Calculated properties

Formula	Space group	System	Method	Remark	Result	experiment
D03 Mn3Ge	-	-	HSE06	-	density of electronic states g(E) within roughly 0.2 eV on either side of the Fermi level 0.271 states/eV per atom; degree of spin polarisation around EF 34.64 %; largest on-site spin moment 3.468 μB	Mn3Ge (D0_19, P63/mmc): ordered moment 2.4 μB (for Mn, 77 K, composition Mn3.4Ge)
TiPtRu2	P21/m	-	r²SCAN	-	mean distance d_avg of the 12 nearest atoms from the Ru site 2.720 Å	-
CuSnSi2O6	R-3	-	rev-vdW-DF2	-	ΔHf -2.0 eV/atom	-
MnCo2Al	P4/mmm	-	r²SCAN	-	lattice parameter a 5.671 Å; unit-cell parameter c 5.659 Å; mass density 7.291 g/cm^3; mean distance to the closest neighbouring atom 2.442 Å	-
Ag2CoSnS4	I-4	-	HSE06	-	atomic volume 23 Å3/atom	-
Nb7Mo	P4/mmm	(110) plane strained biaxially by -1.5%	PET-MAD-S 1.6 (machine-learned potential)	-	atomic volume 18 Å3/atom	-
Ag2InBi2	P21/m	-	r²SCAN	doubtful	density of electronic states g(E) within roughly 0.2 eV on either side of the Fermi level 0.410 states/eV per atom	-
SbSe2	R-3m	-	r²SCAN	doubtful: it includes the strain energy of another functional's geometry	ΔHf -0.2 eV/atom	-